First-principles data

Formula; Case; Method; Remark; Result
adsorbed cyclo-CH₂CH₂CH₂CH₂CHCH on the (110) surface of molybdenum; -; r2SCAN+rVV10//rev-vdW-DF2; the same calculation in rev-vdW-DF2 missed its lab check; "E_ads (negative if bound) -2.01 eV; formation energy (reference species: CH₄(g), H₂(g)) 3.90 eV"
H₂Se adsorbed on H-terminated Si(100)-(2×1) with one H per dimer atom; intact molecule, surface coverage 0.85 nm^-2; HSE06-D3//r2SCAN+rVV10; not checked against measurements; adsorption energy E_ads (negative = exothermic) -0.27 eV
HCl adsorbed on GaN(0001) with OH on 3/4 of the top Ga atoms and H₂O on the remaining 1/4; intact molecule, surface coverage 0.95 nm^-2; rev-vdW-DF2//r2SCAN+rVV10; "not checked against measurements; the slab has an unscreened polarization field; the surface is metastable, as it has a lower form; at best metastable, as a reacted form is lower in r2SCAN+rVV10"; adsorption energy E_ads (negative = exothermic) -0.42 eV
SiCl₄/Ge(111):Cl, with each top-layer Ge bonded to a single Cl; intact molecule, surface coverage 0.80 nm^-2; rev-vdW-DF2//r2SCAN+rVV10; not checked against measurements; adsorption energy E_ads (negative = exothermic) -0.27 eV